Computed values

When glassy Si–H (88 at.% Si and 12 at.% H, density 2.144 g/cm³) is calculated with r2SCAN+rVV10 (remark: a learned potential made the glass), the Young's modulus is 93.2 GPa, the mean coordination is 3.98, the mean nearest-neighbour bond distance is 2.355 Å, the E_form is 0.244 eV/atom and the pressure (p) is 0.16 GPa.
We ran DFT (r2SCAN) on glassy Sb42Se33Te25 (remark: a learned potential made the glass) and found that its static dielectric constant is 35.1.
When glassy Al0.54Ta0.25La0.14Si0.07O1.785 is calculated with r2SCAN with HSE06's shift (remark: a learned potential made the glass), the computed optical band gap (Tauc) is 5.26 eV and the refractive index n at λ = 633 nm is 1.824.
We ran DFT (r2SCAN) on amorphous Hf43Al31Si26 oxide (remark: a learned potential made the glass) and found that its static dielectric constant is 10.4.
We ran r2SCAN+rVV10 on glassy Si0.71P0.18Y0.11O2.035 (remark: a learned potential made the glass) and found that its mass per unit volume is 2.616 g/cm3, its Young's modulus is 61.4 GPa, its average number of nearest neighbors per cation is 4.16, its mean nearest-neighbour bond distance is 1.698 Å and its E_form is -2.94 eV/atom.
We ran DFT (r2SCAN) on a-B24Ta24W52 (remark: a learned potential made the glass) and found that its mass per unit volume is 16.34 g/cm3, its mean coordination is 12.0, its mean nearest-neighbour bond distance is 2.746 Å and its E_form is 0.0432 eV/atom.
When glassy Si0.78B0.22O1.89 is calculated with r2SCAN with HSE06's shift (remark: a learned potential made the glass), the computed optical band gap (Tauc) is 8.46 eV and the refractive index n at λ = 633 nm is 1.451.
We ran DFT (r2SCAN) on glassy Al0.63Zr0.3Mg0.07O1.615 (remark: a learned potential made the glass) and found that its static dielectric constant is 12.6.
When amorphous Hf65Si35 oxide is calculated with r2SCAN+rVV10 (remark: a learned potential made the glass), the mass per unit volume is 6.758 g/cm3, the Young's modulus is 107 GPa, the average number of nearest neighbors per cation is 5.42, the mean nearest-neighbour bond distance is 1.984 Å and the E_form is -3.41 eV/atom.
When glassy Hf0.56Si0.44O2 is calculated with r2SCAN with HSE06's shift (remark: a learned potential made the glass), the computed optical band gap (Tauc) is 5.88 eV and the refractive index n at λ = 633 nm is 1.802.
When glassy Al0.56Zr0.39Ti0.05O1.72 is calculated with DFT (r2SCAN) (remark: a learned potential made the glass), the static dielectric constant is 14.7.
When glassy In0.62Si0.26Zn0.12O1.57 is calculated with r2SCAN+rVV10 (remark: a learned potential made the glass), the mass per unit volume is 5.529 g/cm3, the Young's modulus is 93.2 GPa, the average number of nearest neighbors per cation is 5.03, the mean nearest-neighbour bond distance is 2.031 Å and the E_form is -2.11 eV/atom.